{"compound": "Si", "system": "bismuth at a substitutional site paired with platinum at a substitutional site, charge +1, atom: Bi with 3 Si at 2.57 to 2.65 Å and 1 Pt at 2.62 Å, part of the defect", "method": "r²SCAN ΔSCF", "remark": "such values missed their lab check, which had only other elements; the ground state's spin is unsure; one k-point can split like atoms by about 0.3 eV; the frozen core may make Bi's shifts too large", "ΔE_B(Bi 4f) relative to Bi_Si (q = +1) [eV]": -0.45, "Bi 4f BE shift due to initial-state effects, relative to the Bi-on-Si defect at q = +1 [eV]": -0.33, "final-state contribution to the Bi 4f core-level shift relative to Bi on the Si site in charge state +1 [eV]": -0.12}